Calculated properties

* the reaction CH2CCH* → CHCCH* + H* on Ni/Si-terminated NiSi(111): optB88-vdW//rev-vdW-DF2 (remark: the same calculation in rev-vdW-DF2 missed its lab check) transition-state energy relative to the adsorbed reactant 1.28 eV
* amorphous Si3N4 with 4.3×10¹⁴ cm⁻² NH2 and 4.3×10¹⁴ cm⁻² NH, reaction Mo(cht)(CO)3 → Mo(cht)(CO)2* + CO (Mo(cht)(CO)3 = tricarbonyl(cycloheptatriene)molybdenum) at a full inhibitor layer of acetylacetone (enol) (bound by Hacac + NH2* → C5H7O2* + NH3; 3.4 per nm²), less one molecule per cell,, 1.16 nm² cell: r2SCAN+rVV10 (remark: not checked against measurements; from a constrained structure, not a true saddle; its edge-sharing tetrahedra may be unusually reactive; one patch of a glass that a learned potential made; the slab has a lower form) saddle-point energy relative to the isolated reactants 2.25 eV, activation barrier from the adsorbed state 3.05 eV, inhibitor-induced shift in transition-state energy (inhibited minus uninhibited surface, each at its best site) 1.68 eV
* 4H-SiC, missing C atom complexed with a Ge-on-Si substitution, 4H polytype, charge +1, spin 1/2, on the hexagonal site of Si and the quasi-cubic site of C, about Cs symmetry, nucleus: Si with 3 C at 1.84 to 1.89 Å, 3.27 Å from the atom with the most spin: hybrid DFT (HSE06) (remark: the isotropic part lacks core polarization) smallest-magnitude principal value of the ²⁹Si hyperfine tensor -72.9 MHz, intermediate-magnitude principal value of the ²⁹Si hyperfine tensor -74.9 MHz, largest-magnitude principal value of the ²⁹Si hyperfine tensor -115 MHz
* non-crystalline SiO2 with an areal fluorine density of 4.1 atoms nm⁻², reaction RuO4 → RuO4 (which only trades O with the surface, and is left with no bond to it), 1.45 nm² cell: ωB97M-V//r2SCAN+rVV10 (remark: not checked against measurements; a product has no bond to the surface, and might desorb; one patch of a glass that a learned potential made; other bonds change too; the slab has a lower form) energy of the adsorbed products relative to the separated reactants -0.31 eV
* clean Al0.25Ga0.75N(10-10), reaction Ga(CH3)3(g) → Ga(CH3)2* + CH3* (dissociative adsorption; Ga(CH3)2 goes to the N atom and CH3 to the Ga atom) at two bonded surface atoms (bare Ga and bare N), 1.29 nm² cell: r2SCAN+rVV10 (remark: this method missed its lab check on barriers; no saddle was found; one random arrangement of the alloy; the barrier from the intact adsorbed state is unknown) ΔE‡ (from the start of the path) 0.00 eV
* amorphous SiOCN with 11 at.% H (Si40O40N18C10H14 model), reaction Si-C + NH3 → Si-NH2 + H-C of one molecule with one Si-C bond, mean over 3 typical bonds: PBE0-D3(BJ) on r2SCAN+rVV10 geometries (remark: barely checked against measurements; the glass is a bond-switching model; probably about 0.2 eV too low, to judge by coupled cluster on molecules; at some sites it includes the molecule's move from another atom, where it may react more easily) E_act with respect to the molecule's most favorable state next to the bond 2.63 eV
* non-crystalline In–Ga–Zn oxide with [In]:[Ga]:[Zn] = 1:3:6, Zn atom (neighbours O at 1.90 and 1.92 Å; nearest metal Zn at 2.83 Å; 1.67 Å from the defect) with the most spin in its sphere at an O vacancy (charge +1; the missing O was bonded to 1 Ga and 3 Zn; nearest metals Zn at 1.7 Å, Zn at 1.7 Å, Zn at 2.5 Å, Ga at 2.8 Å and Zn at 3.1 Å): HSE06 on r2SCAN geometries (remark: a learned potential made the glass; this form is never the stable one in HSE06) s-orbital spin population in the atom's PAW sphere 0.103 electrons, on-site p spin magnetisation within the PAW radius 0.062 electrons, d-projected spin population within the atomic PAW sphere 0.004 electrons
* the reaction SiI2* → SiI* + I* on Si-terminated C54-TiSi2(111) precovered with 17.6 Si per nm², 1.36 nm² cell: optB88-vdW//rev-vdW-DF2 (remark: not checked against measurements; the surface itself rearranges; the layer rearranges into a lower form than its reference; the layer has a lower arrangement that the search missed; the search may have missed a lower arrangement of the layer) ΔEr (each adsorbed species calculated separately) -0.59 eV